- hafnium titanium sulfide (HfTi3S8) in C2/m, monoclinic: MACE-MPA-0 (machine-learned potential) (remark: doubtful: it relaxed to a cell whose proportions differ from the given one's by over 8%) Hill-averaged shear modulus GH 29.82 GPa, VRH Young's modulus 79.32 GPa, Poisson's ratio (Hill) 0.330, speed of sound (longitudinal, polycrystalline) 5.469 km s⁻¹, speed of sound (shear waves, polycrystal) 2.755 km s⁻¹, Debye characteristic temperature from elastic data 336.7 K
- Sc-Zn-Al compound Sc6ZnAl5 in Cmmm, orthorhombic: PET-OMat-S (machine-learned potential) Hill-averaged shear modulus GH 36.95 GPa, VRH Young's modulus 95.37 GPa, Poisson's ratio (Hill) 0.291, speed of sound (longitudinal, polycrystalline) 6.089 km s⁻¹, speed of sound (shear waves, polycrystal) 3.308 km s⁻¹, Debye characteristic temperature from elastic data 409.9 K